Calculated properties

IrRuCl6, sheet / HSE06 hybrid DFT / magnetization M: 0.12 Bohr magnetons per atom
K₂Na₄Ni₂O₅ (No. 136) / PBE+U / magnetization M: 0.00 Bohr magnetons per atom